DFT results

an N vacancy near the interface of SiO2 on Si3N4 (model 2) (2.2 Å deep in the a-Si₃N₄ layer measured from interface 2, bonded to 3 Si) was studied in HSE06 hybrid DFT (remark: one site in one model; the glass itself may hold the carrier; the defect moves or rebonds away from this site; this method missed its lab check), where its trap energy E_T − E_V for the -1/-3 transition, with respect to the a-Si₃N₄ valence band equals 4.28 eV, its CTL (-1/-3) depth below the a-Si₃N₄ CBM equals 0.16 eV, its trap energy E_T − E_V for the -1/-3 transition, with respect to the a-SiO₂ valence band equals 6.90 eV and its CTL (-1/-3) depth below the a-SiO₂ CBM equals 0.57 eV.